Simulation summary

aq. HO₂⁻ oxidation of Si(SiH₃)₂(OH)-SiH₃ (Si-Si bond, Si cluster model), 2 further explicit waters, etchant at 1 mol/L, multistep oxidation; ωB97M-V/C-PCM//B3LYP-D4 (remark: this method missed its lab check); ΔG(separated reactants → reactant complex) at 25 °C: -12.3 kJ/mol; ΔG‡(TS1) vs. separated reactants (Si–O formation, 25 °C): 9.8 kJ/mol; Gibbs free energy of the intermediate (adduct) relative to the separated reactants at 25 °C: -2.7 kJ/mol; Gibbs free energy of TS2 (Si–O formation, Si–Si and O–O cleavage, H transfer) relative to the separated reactants at 25 °C: 2.9 kJ/mol; Gibbs free energy change from the separated reactants to the product complex at 25 °C: -538.7 kJ/mol
oxidative attack of aqueous H₂O₂, together with HCl, on the Si–Ge bond of the SiGe model cluster SiH₂(GeH₃)-GeH₃, 3 further explicit waters, etchant at 1 mol/L, its parts already together, one-step oxidation; LC-ωPBE-D3(BJ)/SMD//B3LYP-D4 (remark: this method missed its lab check); ΔG(separated reactants → reactant complex) at 25 °C: 29.2 kJ/mol; Gibbs energy of the transition state relative to the separated reactants (Si-O forms, Ge-O forms, Si-Ge breaks, O-O breaks and H transfer, 25 °C): 162.2 kJ/mol; Gibbs free energy change from the separated reactants to the product complex at 25 °C: -393.2 kJ/mol